Crystal, Symmetry, System, Theory, Remark, Formation energy [eV per atom]
In2Te3, P1, "sheet, 1 layer", SevenNet-l3i5+D3(BJ) (machine-learned potential), -, -0.19
ScSbS2, "C2/c, #15", -, vdW-DF-C09, -, -1.39
RuCoCuAl, "F-43m, #216", -, r²SCAN, doubtful: it includes the strain energy of another functional's geometry, -0.09
ordered Nb2MoSi1.5Ge0.5, "Amm2, #38", -, PET-OMat-S (machine-learned potential), -, -0.48
ordered MgSi0.75Ge0.25P0.5As1.5, "P1, #1", -, r²SCAN, -, -0.43
SrSiAs2, I-42d, -, PET-OMAD-S (machine-learned potential), -, -0.61
NbWTe4, "Cm, #8", -, r2SCAN+D3(BJ), -, -0.30
LaBiIn2O6, Pmn21, -, r²SCAN, -, -2.20
CdZnSnPbAs4, I-4, -, PET-MAD-S 1.6 (machine-learned potential), -, -0.15
Ta5Nb5C2N3, "P3m1, #156", -, SG4, -, -0.82
Sr2GaGeN, "P21/m, #11", -, GGA-PBEsol, -, -0.73
ordered Cr2In0.5Al0.5C, "P-6m2, #187", -, GGA-PBEsol, -, -0.12